{"compound": "Pt2NiGe3", "space_group": "C2/m, no. 12", "method": "DFT-r2SCAN", "bare conduction-electron plasma energy E_p [eV]": 6.07, "minimum unscreened plasma energy over polarizations [eV]": 4.80, "lowest-energy plasmon [eV]": 18.10, "plasmonic figure of merit −ε′/ε″ at 633 nm": 0.39, "solar-weighted absorptance of an optically thick sample [%]": 34, "visible transmittance T_vis at a film thickness of 10 nm [%]": 29}
{"compound": "InRuSc2C", "space_group": "P4/mmm, no. 123", "method": "DFT-r2SCAN", "bare conduction-electron plasma energy E_p [eV]": 4.53, "minimum unscreened plasma energy over polarizations [eV]": 4.28, "lowest-energy plasmon [eV]": 15.26, "plasmonic figure of merit −ε′/ε″ at 633 nm": 0.02, "solar-weighted absorptance of an optically thick sample [%]": 48, "visible transmittance T_vis at a film thickness of 10 nm [%]": 30}
{"compound": "Zn9Ni6LaCa2", "space_group": "P6/mmm, no. 191", "method": "DFT-r2SCAN", "bare conduction-electron plasma energy E_p [eV]": 4.24, "minimum unscreened plasma energy over polarizations [eV]": 3.30, "lowest-energy plasmon [eV]": 12.35, "plasmonic figure of merit −ε′/ε″ at 633 nm": 0.21, "solar-weighted absorptance of an optically thick sample [%]": 37, "visible transmittance T_vis at a film thickness of 10 nm [%]": 26}
{"compound": "In4Y3Ca", "space_group": "R-3m, no. 166", "method": "DFT-r2SCAN", "bare conduction-electron plasma energy E_p [eV]": 3.60, "lowest-energy plasmon [eV]": 12.18, "plasmonic figure of merit −ε′/ε″ at 633 nm": 0.01, "solar-weighted absorptance of an optically thick sample [%]": 40, "visible transmittance T_vis at a film thickness of 10 nm [%]": 17, "hyperbolic window width [eV]": 0.00}
{"compound": "Sn2GaFe3", "space_group": "P6/mmm, no. 191", "method": "DFT-r2SCAN", "bare conduction-electron plasma energy E_p [eV]": 2.54, "minimum unscreened plasma energy over polarizations [eV]": 1.89, "lowest-energy plasmon [eV]": 16.02, "solar-weighted absorptance of an optically thick sample [%]": 48, "visible transmittance T_vis at a film thickness of 10 nm [%]": 20, "hyperbolic window width [eV]": 0.00}
{"compound": "Pt2TaTi", "space_group": "P4/mmm, no. 123", "method": "DFT-r2SCAN", "bare conduction-electron plasma energy E_p [eV]": 5.82, "minimum unscreened plasma energy over polarizations [eV]": 5.26, "lowest-energy plasmon [eV]": 13.95, "plasmonic figure of merit −ε′/ε″ at 633 nm": 0.41, "solar-weighted absorptance of an optically thick sample [%]": 37, "visible transmittance T_vis at a film thickness of 10 nm [%]": 22}
{"compound": "ErNi4As2", "space_group": "P42/mnm", "method": "DFT-r2SCAN", "bare conduction-electron plasma energy E_p [eV]": 2.97, "minimum unscreened plasma energy over polarizations [eV]": 2.56, "lowest-energy plasmon [eV]": 18.94, "plasmonic figure of merit −ε′/ε″ at 633 nm": 0.15, "solar-weighted absorptance of an optically thick sample [%]": 43, "visible transmittance T_vis at a film thickness of 10 nm [%]": 34}
{"compound": "Zn5AuAg6", "space_group": "Immm, no. 71", "method": "DFT-r2SCAN", "bare conduction-electron plasma energy E_p [eV]": 8.09, "minimum unscreened plasma energy over polarizations [eV]": 7.64, "plasmonic figure of merit −ε′/ε″ at 633 nm": 2.3, "solar-weighted absorptance of an optically thick sample [%]": 16, "visible transmittance T_vis at a film thickness of 10 nm [%]": 36, "hyperbolic window width [eV]": 0.00}
{"compound": "Sc5CoIr4", "space_group": "P4/mmm", "method": "DFT-r2SCAN", "bare conduction-electron plasma energy E_p [eV]": 4.01, "minimum unscreened plasma energy over polarizations [eV]": 3.59, "lowest-energy plasmon [eV]": 12.89, "plasmonic figure of merit −ε′/ε″ at 633 nm": 0.57, "solar-weighted absorptance of an optically thick sample [%]": 40, "visible transmittance T_vis at a film thickness of 10 nm [%]": 38}
{"compound": "Ag2LaCa", "space_group": "P4/mmm, no. 123", "method": "DFT-r2SCAN", "bare conduction-electron plasma energy E_p [eV]": 4.91, "minimum unscreened plasma energy over polarizations [eV]": 4.77, "lowest-energy plasmon [eV]": 10.33, "plasmonic figure of merit −ε′/ε″ at 633 nm": 0.28, "solar-weighted absorptance of an optically thick sample [%]": 38, "visible transmittance T_vis at a film thickness of 10 nm [%]": 42}
{"compound": "ZnRhSrGe2", "space_group": "I-4m2, no. 119", "method": "DFT-r2SCAN", "bare conduction-electron plasma energy E_p [eV]": 4.78, "lowest-energy plasmon [eV]": 14.38, "solar-weighted absorptance of an optically thick sample [%]": 45, "visible transmittance T_vis at a film thickness of 10 nm [%]": 36, "hyperbolic window width [eV]": 0.00, "average imaginary part of the interband relative permittivity (800–2500 nm)": 22}
{"compound": "RuNb11", "space_group": "Immm, no. 71", "method": "DFT-r2SCAN", "bare conduction-electron plasma energy E_p [eV]": 6.44, "minimum unscreened plasma energy over polarizations [eV]": 5.84, "lowest-energy plasmon [eV]": 10.76, "plasmonic figure of merit −ε′/ε″ at 633 nm": 0.20, "solar-weighted absorptance of an optically thick sample [%]": 31, "visible transmittance T_vis at a film thickness of 10 nm [%]": 17}
{"compound": "AgNi3Ca2As4", "space_group": "P-4m2, no. 115", "method": "DFT-r2SCAN", "bare conduction-electron plasma energy E_p [eV]": 3.82, "minimum unscreened plasma energy over polarizations [eV]": 2.93, "lowest-energy plasmon [eV]": 16.10, "plasmonic figure of merit −ε′/ε″ at 633 nm": 0.65, "solar-weighted absorptance of an optically thick sample [%]": 43, "visible transmittance T_vis at a film thickness of 10 nm [%]": 54}
{"compound": "Zn5Mg", "space_group": "Cmmm, no. 65", "method": "DFT-r2SCAN", "bare conduction-electron plasma energy E_p [eV]": 9.34, "minimum unscreened plasma energy over polarizations [eV]": 8.73, "lowest-energy plasmon [eV]": 11.92, "plasmonic figure of merit −ε′/ε″ at 633 nm": 2.9, "solar-weighted absorptance of an optically thick sample [%]": 11, "visible transmittance T_vis at a film thickness of 10 nm [%]": 20}
{"compound": "Pd2CaSr2", "space_group": "P4/mbm, no. 127", "method": "DFT-r2SCAN", "bare conduction-electron plasma energy E_p [eV]": 1.62, "lowest-energy plasmon [eV]": 6.74, "plasmonic figure of merit −ε′/ε″ at 633 nm": 0.25, "solar-weighted absorptance of an optically thick sample [%]": 45, "visible transmittance T_vis at a film thickness of 10 nm [%]": 36, "hyperbolic window width [eV]": 0.00}
{"compound": "Ga2Rh4MgSc", "space_group": "P4/mmm, no. 123", "method": "DFT-r2SCAN", "bare conduction-electron plasma energy E_p [eV]": 4.05, "lowest-energy plasmon [eV]": 15.57, "solar-weighted absorptance of an optically thick sample [%]": 47, "visible transmittance T_vis at a film thickness of 10 nm [%]": 25, "hyperbolic window width [eV]": 0.00, "average imaginary part of the interband relative permittivity (800–2500 nm)": 28}